First-principles data

Li2BiPuO6 (space group R-3, rhombohedral)
functional: r2SCAN+U
average QTAIM atomic volume of Li: 3.1 Å³
average QTAIM atomic volume of Bi: 17.8 Å³
average QTAIM atomic volume of Pu: 13.0 Å³
average QTAIM atomic volume of O: 15.3 Å³

Mn2TeS6 (space group C2/m, monoclinic)
functional: r2SCAN+rVV10
average QTAIM atomic volume of Mn: 9.2 Å³
average QTAIM atomic volume of Te: 18.5 Å³
average QTAIM atomic volume of S: 24.9 Å³

TiCuAl (space group Cmcm, orthorhombic)
functional: r2SCAN
average QTAIM atomic volume of Ti: 11.7 Å³
average QTAIM atomic volume of Cu: 17.3 Å³
average QTAIM atomic volume of Al: 13.9 Å³

Mg4Pd7Ga6 (space group Im-3m, cubic)
functional: r2SCAN
average QTAIM atomic volume of Mg: 6.1 Å³
average QTAIM atomic volume of Pd: 21.1 Å³
average QTAIM atomic volume of Ga: 17.0 Å³

LaAlSi2 (space group Pnma, orthorhombic)
functional: r2SCAN
average QTAIM atomic volume of La: 22.4 Å³
average QTAIM atomic volume of Al: 9.9 Å³
average QTAIM atomic volume of Si: 24.6 Å³

AcAgHg (space group P-6m2, hexagonal)
functional: r2SCAN
average QTAIM atomic volume of Ac: 27.3 Å³
average QTAIM atomic volume of Ag: 26.2 Å³
average QTAIM atomic volume of Hg: 30.1 Å³

C8H9N3O (space group P-1, triclinic)
functional: r2SCAN+rVV10
average QTAIM atomic volume of C: 8.9 Å³
average QTAIM atomic volume of H: 6.1 Å³
average QTAIM atomic volume of O: 17.1 Å³
average QTAIM atomic volume of N: 14.8 Å³

MnPd4In (space group C2/m, monoclinic)
functional: r2SCAN
average QTAIM atomic volume of Mn: 11.3 Å³
average QTAIM atomic volume of Pd: 16.9 Å³
average QTAIM atomic volume of In: 15.0 Å³

C22H24Cl2Cu2F2N4O12 (space group P-1, triclinic)
functional: r2SCAN+rVV10
average QTAIM atomic volume of N: 12.0 Å³
average QTAIM atomic volume of H: 5.5 Å³
average QTAIM atomic volume of Cu: 10.4 Å³
average QTAIM atomic volume of C: 9.0 Å³
average QTAIM atomic volume of O: 15.5 Å³
average QTAIM atomic volume of Cl: 5.5 Å³

half-Heusler ErAuSn
functional: r2SCAN
average QTAIM atomic volume of Er: 16.7 Å³
average QTAIM atomic volume of Au: 28.3 Å³
average QTAIM atomic volume of Sn: 28.1 Å³

V2SiTe4 (space group P21/c, monoclinic)
functional: r2SCAN+rVV10
average QTAIM atomic volume of V: 10.9 Å³
average QTAIM atomic volume of Si: 15.5 Å³
average QTAIM atomic volume of Te: 33.2 Å³

Ca4MgSi2N6 (space group Fddd, orthorhombic)
functional: r2SCAN
average QTAIM atomic volume of Ca: 12.5 Å³
average QTAIM atomic volume of Mg: 5.8 Å³
average QTAIM atomic volume of Si: 3.3 Å³
average QTAIM atomic volume of N: 18.8 Å³

NbCoAl5 (space group P4/mmm, tetragonal)
functional: r2SCAN
average QTAIM atomic volume of Nb: 19.3 Å³
average QTAIM atomic volume of Co: 29.2 Å³
average QTAIM atomic volume of Al: 11.6 Å³

C4H3BF2LiNO4 (space group Pnma, orthorhombic)
functional: r2SCAN+rVV10
average QTAIM atomic volume of F: 16.0 Å³

Zr3Rh2Zn (space group P4/mmm, tetragonal)
functional: r2SCAN
average QTAIM atomic volume of Zr: 14.5 Å³
average QTAIM atomic volume of Rh: 22.2 Å³
average QTAIM atomic volume of Zn: 19.3 Å³

Pt4GaSn (space group P4/mmm, tetragonal)
functional: r2SCAN
average QTAIM atomic volume of Pt: 20.6 Å³
average QTAIM atomic volume of Ga: 10.0 Å³
average QTAIM atomic volume of Sn: 15.2 Å³

Ce6Pd12In5 (space group P63/mcm, hexagonal)
functional: r2SCAN
average QTAIM atomic volume of Ce: 20.3 Å³
average QTAIM atomic volume of Pd: 21.4 Å³
average QTAIM atomic volume of In: 20.0 Å³

RhCuAl2 (space group P4/mmm, tetragonal)
functional: r2SCAN
average QTAIM atomic volume of Rh: 23.7 Å³
average QTAIM atomic volume of Cu: 16.4 Å³
average QTAIM atomic volume of Al: 6.2 Å³

Sc2SbSe (space group Pnma)
functional: r2SCAN
average QTAIM atomic volume of Sc: 12.0 Å³
average QTAIM atomic volume of Sb: 39.7 Å³
average QTAIM atomic volume of Se: 29.9 Å³

Zr4NiGa3 (space group Pmm2, orthorhombic)
functional: r2SCAN
average QTAIM atomic volume of Zr: 16.1 Å³
average QTAIM atomic volume of Ni: 20.4 Å³
average QTAIM atomic volume of Ga: 21.5 Å³

Rb2ReI2Br4 (space group I4/m, tetragonal)
functional: r2SCAN+rVV10
average QTAIM atomic volume of Rb: 28.9 Å³
average QTAIM atomic volume of Re: 15.7 Å³
average QTAIM atomic volume of I: 44.9 Å³
average QTAIM atomic volume of Br: 36.7 Å³

Pd2PtSb (space group F-43m, cubic)
functional: r2SCAN
average QTAIM atomic volume of Pd: 15.4 Å³
average QTAIM atomic volume of Pt: 18.2 Å³
average QTAIM atomic volume of Sb: 16.7 Å³

Li3CuH4 (space group Pmn21)
functional: r2SCAN
average QTAIM atomic volume of Li: 3.6 Å³
average QTAIM atomic volume of Cu: 17.3 Å³
average QTAIM atomic volume of H: 11.0 Å³

CaMgS2 (space group R-3m, rhombohedral)
functional: r2SCAN
average QTAIM atomic volume of Ca: 12.8 Å³
average QTAIM atomic volume of Mg: 5.9 Å³
average QTAIM atomic volume of S: 31.1 Å³